DFT results

crystal & space group & case & method & remark & result \\
\hline
anti-CdCl2-type cesium monoxide & R-3m & at 6 GPa & PBEsol & - & directional harmonic mean hole mass ⟨1/mh*⟩⁻¹ 0.992 m_0 \\
Ga4Al4As7Sb & Pm & -2% uniaxial strain along [001] & PBE+D4 & - & directional harmonic mean hole mass ⟨1/mh*⟩⁻¹ 0.151 m_0 \\
NaLiI6O16 & P-4 & +1.6% biaxial strain in the (100) plane, other dimensions held & PBE & doubtful & directional harmonic mean hole mass ⟨1/mh*⟩⁻¹ 3.270 m_0 \\
AlGa2N3 & P-3m1 & - & LDA & doubtful & directional harmonic mean hole mass ⟨1/mh*⟩⁻¹ 0.728 m_0 \\
YScInN3 & P3m1 & -1% uniaxial strain along [0001] & r2SCAN & doubtful & directional harmonic mean hole mass ⟨1/mh*⟩⁻¹ 0.582 m_0 \\
PbAl2TiO6 & I-42m & at 20 GPa & PBE & - & directional harmonic mean hole mass ⟨1/mh*⟩⁻¹ 0.742 m_0 \\
Sr2GaTaO6 (strontium gallium tantalate) & I4/m & +1% biaxial strain in the (001) plane, other dimensions held & PBE & doubtful & directional harmonic mean hole mass ⟨1/mh*⟩⁻¹ 1.532 m_0 \\
SnZnO2 & P3m1 & - & PBEsol+U & - & directional harmonic mean hole mass ⟨1/mh*⟩⁻¹ 2.280 m_0 \\
Hf2SnGeO8 & Cmmm & +1% biaxial strain in the (001) plane, other dimensions held & SCAN & - & directional harmonic mean hole mass ⟨1/mh*⟩⁻¹ 1.794 m_0 \\
Ba3HfZr2O9 & Cmm2 & on the lattice of Ba3HfTi2O9 & r2SCAN & doubtful & directional harmonic mean hole mass ⟨1/mh*⟩⁻¹ 1.185 m_0 \\
AlB3N4 & Imm2 & at 8 GPa & PBE+D3(BJ) & doubtful & directional harmonic mean hole mass ⟨1/mh*⟩⁻¹ 1.157 m_0 \\
GeSi2N4 & Pm & -1.2% biaxial strain in the (100) plane & GFN1-xTB (tight binding) & - & directional harmonic mean hole mass ⟨1/mh*⟩⁻¹ 1.956 m_0; strain energy per atom 3.361 meV atom⁻¹; ⟨σ∥⟩ (tension positive) -3.817 GPa \\
Hg6Si2O7 & C2/m & +1.6% uniaxial strain along [100] & LDA & - & directional harmonic mean hole mass ⟨1/mh*⟩⁻¹ 0.721 m_0 \\
PbSi5C6 & Cm & - & PBE & - & directional harmonic mean hole mass ⟨1/mh*⟩⁻¹ 0.519 m_0 \\
HfWO5 & I4mm & - & PBEsol & doubtful & directional harmonic mean hole mass ⟨1/mh*⟩⁻¹ 1.563 m_0 \\
InGaS3 & Cm & on the lattice of InGaSe3 & PBE & doubtful & directional harmonic mean hole mass ⟨1/mh*⟩⁻¹ 1.448 m_0 \\
AlB7P8 & Imm2 & - & LAK & - & directional harmonic mean hole mass ⟨1/mh*⟩⁻¹ 0.442 m_0 \\
ScGaAlN3 & P3m1 & - & PBE & - & directional harmonic mean hole mass ⟨1/mh*⟩⁻¹ 0.680 m_0; Voigt–Reuss–Hill shear modulus 128.9 GPa; E_VRH 322.2 GPa; C11 440.1 GPa; C12 122.6 GPa \\
Li5PS4Cl2 & Amm2 & - & GLLB-SC & - & directional harmonic mean hole mass ⟨1/mh*⟩⁻¹ 1.625 m_0 \\
Ca2AlNbS6 & R3 & - & PBEsol & doubtful & directional harmonic mean hole mass ⟨1/mh*⟩⁻¹ 0.632 m_0 \\
Mg3P2 (trimagnesium diphosphide) & P-3m1 & - & PBE+D3 & - & directional harmonic mean hole mass ⟨1/mh*⟩⁻¹ 0.304 m_0 \\
LaYBr3Cl3 & P-6 & - & r2SCAN & doubtful & directional harmonic mean hole mass ⟨1/mh*⟩⁻¹ 1.050 m_0 \\
Sc2InN3 & Immm & -3% uniaxial strain along [010] & PBEsol & - & directional harmonic mean hole mass ⟨1/mh*⟩⁻¹ 0.456 m_0 \\
ordered Hg0.5Zn0.5S & P3m1 & at 2 GPa & r2SCAN & - & directional harmonic mean hole mass ⟨1/mh*⟩⁻¹ 0.322 m_0 \\